First-principles data

Crystal, Symmetry, Case, Method, Result
Ba3NbFe2S9, P-3m1, at 1 GPa, OFR2, net spin moment 0.52 μB/atom
MgTi3Pt4, R-3m, -, DFT (PBEsol), lowest zone-center optical phonon frequency (negative if imaginary) -25.86 1/cm
WNi3, P21/m, -, DFT (PBEsol), average volume per atom 11.5 Å³/atom
1T-tantalum disulfide, P-3m1, -, rVV10, "near-Fermi-level density of states (DOS, window half-width ≈ 0.2 eV) 0.522 states/eV per atom; mean Fermi velocity ⟨vF⟩ 5.119 10⁵ m/s"